DFT results

compound  case  theory  remark  result
NH₂/NH-terminated amorphous Si₃N₄ (4.3 NH₂/nm², 4.3 NH/nm²)  reaction Mo(PhEt)2 → Mo(PhEt)* + PhEt (Mo(PhEt)2 = bis(ethylbenzene)molybdenum) at a full inhibitor layer of acetylacetone (enol) (bound by Hacac + NH2* → C5H7O2* + NH3; 3.4 per nm²), in-plane cell area 1.16 nm²  r2SCAN+rVV10  not checked against measurements; from a constrained structure, not a true saddle; its edge-sharing tetrahedra may be unusually reactive; one patch of a glass that a learned potential made; the slab has a lower form  ETS relative to the separated reactants 7.19 eV; activation energy from the adsorbed state 8.04 eV; transition-state destabilization by the inhibitor (positive if raised), inhibited minus uninhibited surface at their respective best sites 6.39 eV
amorphous Al₂O₃ film surface with an areal OH density of 7.2/nm²  reaction O-H* + MoCl5 → O-MoCl4* + HCl at a full inhibitor layer of iodoethane (bound by EtI + H* → C2H5* + HI; 4.5 per nm²), less one molecule per cell,, in-plane cell area 1.11 nm²  r2SCAN+rVV10  not checked against measurements; one patch of a glass that a learned potential made; the slab has a lower form  ETS relative to the separated reactants -0.08 eV; activation energy from the adsorbed state 0.64 eV; transition-state destabilization by the inhibitor (positive if raised), inhibited minus uninhibited surface at their respective best sites 1.23 eV; adsorbed-product state energy with respect to the isolated reactants -0.98 eV; ΔE_rxn (separated reactants → separated products) -0.74 eV
amorphous SiO₂ film surface with an areal OH density of 4.1/nm²  reaction O-H* + RuO4 → O-RuO3(OH)* at a full inhibitor layer of butyltrihydroxysilane (bound by Si(nBu)(OH)3 + H* → SiC4H11O2* + H2O; 2.8 per nm²), in-plane cell area 1.45 nm²  HSE06-D3(BJ)//r2SCAN+rVV10  not checked against measurements; one patch of a glass that a learned potential made; the slab has a lower form  ETS relative to the separated reactants 1.21 eV; activation energy from the adsorbed state 1.70 eV; transition-state destabilization by the inhibitor (positive if raised), inhibited minus uninhibited surface at their respective best sites 0.41 eV; adsorbed-product state energy with respect to the isolated reactants 1.02 eV
a-Si:H supercell of composition H₁₂Si₁₀₈ (hydrogen atomic fraction 10%)  reaction Si-H + HF → Si-F + H2 of one molecule with one Si-H bond, mean value for 3 representative bonds  r2SCAN+rVV10  barely checked against measurements; a learned potential made the glass; some cells of the glass have a lower form; probably about 0.2 eV too low, to judge by coupled cluster on molecules  energy of the activated complex relative to the free gas and the bare glass 1.26 eV
bare Ru(0001) surface  reaction HfCp(NMe2)3 → Hf(C5H5)(NMe2)2* + NMe2* (HfCp(NMe2)3 = (cyclopentadienyl)tris(dimethylamido)hafnium) at a full inhibitor layer of HCOOH (bound by HCOOH → CHO2* + ½ H2; 7.6 per nm²), less one molecule per cell,, in-plane cell area 1.57 nm²  r2SCAN+rVV10  not checked against measurements; an unconfirmed saddle; the inhibitors move aside, over an unknown barrier  ETS relative to the separated reactants 0.96 eV; activation energy from the adsorbed state 2.05 eV; transition-state destabilization by the inhibitor (positive if raised), inhibited minus uninhibited surface at their respective best sites 3.44 eV
amorphous HfO₂ film surface with an areal OH density of 6.7/nm²  reaction TiCl4 → TiCl3* + Cl*, in-plane cell area 1.19 nm²  ωB97M-V//r2SCAN+rVV10  r2SCAN+rVV10 missed its lab check on barriers; a lower path may exist; a proton moves first, over the path's highest saddle; one patch of a glass that a learned potential made; other bonds change too  transition-state energy (relative to the separated reactants, after a proton's move) -1.79 eV
bare W(110)  reaction Hf(NMe2)4 → C8H23HfN4* + H* (by C-H scission; Hf(NMe2)4 = tetrakis(dimethylamido)hafnium) at a full inhibitor layer of CF3COOH (bound by CF3COOH → C2OF3* + O* + ½ H2; 3.4 per nm²), 1.48 nm² cell  r2SCAN+rVV10  not checked against measurements; from a constrained structure, not a true saddle  ETS relative to the separated reactants -1.58 eV; transition-state destabilization by the inhibitor (positive if raised), inhibited minus uninhibited surface at their respective best sites 2.04 eV
clean TiN(100) surface  reaction Hf(NMe2)4 → C8H23HfN4* + H* (by C-H scission, on the surface's metal atoms; Hf(NMe2)4 = tetrakis(dimethylamido)hafnium) at a full inhibitor layer of pyridine (bound by pyridine → C5H4N* + ½ H2; 4.5 per nm²), less one molecule per cell,, in-plane cell area 1.78 nm²  rev-vdW-DF2//r2SCAN+rVV10  not checked against measurements; a higher saddle may lie on the way  ETS relative to the separated reactants 1.93 eV; transition-state destabilization by the inhibitor (positive if raised), inhibited minus uninhibited surface at their respective best sites 3.44 eV
bare Mo(110) surface  reaction Mo(PhEt)2 → Mo(PhEt)* + PhEt* (Mo(PhEt)2 = bis(ethylbenzene)molybdenum) at a full inhibitor layer of butanal (bound by butanal → C4H7O* + ½ H2; 5.9 per nm²), less one molecule per cell,, in-plane cell area 1.54 nm²  optB88-vdW//r2SCAN+rVV10  not checked against measurements; a structure isn't fully relaxed; from a constrained structure, not a true saddle; the inhibitors move aside, over an unknown barrier  ETS relative to the separated reactants 7.26 eV; activation energy from the adsorbed state 8.14 eV; transition-state destabilization by the inhibitor (positive if raised), inhibited minus uninhibited surface at their respective best sites 10.19 eV